DFT results

According to PBEsol, a neutral B interstitial in LaAu4Sb (F-43m, No. 216) (supercell size: 24 atoms) has a density of states N(E) averaged over approximately EF ± 0.4 eV of 0.387 states/eV per atom. At the HSE06 level, an Y dopant on a Sr site in BaSrAg2Te2F2 (P4mm, No. 99) (substitution level 1/4) shows a calculated widest band gap in the vicinity of the Fermi level of 1.701 eV and a calculated ε(lowest unoccupied) − ε(highest occupied) of 0.000 eV. According to r2SCAN, the Ba2Mg6In(100) surface (C2/m, No. 12) (15.9-Å-thick slab) has a specific surface energy of 0.48 J/m2. At the r2SCAN level, a slab cut parallel to the (110) plane of ScAg8Zn2 (thickness t ≈ 8 Å (ordered-cell indices), Cd substitution at the outermost Ag sites) shows an E_vac − EF of 4.15 eV. According to MGGAC, the (100) surface of Au2GeSb (Pmmn) (12.5 Å film) has a calculated bandgap of 0.00 eV. At the r2SCAN level, the trinickel boride(100) surface (I-4, No. 82) (8.3-Å-thick slab) shows a calculated bandgap of 0.00 eV. In experiments on bulk Ni3B (Pnma), the band gap is 0 eV (a metal, no gap). According to PET-OMat-S (machine-learned potential), AgHg2InSe4 (Ama2) has a volume per atom of 29.9 A^3/atom. At the EAM (force field) level, the CoPt2Cu(100) surface (I4/mmm, No. 139) (7.6-Å-thick slab) shows a specific surface energy of 2.52 J/m2.